First-principles data

Ca5Ge2N6 (C2/c)
functional: r2SCAN+rVV10
shear modulus G: 44 GPa
modulus of elasticity: 114 GPa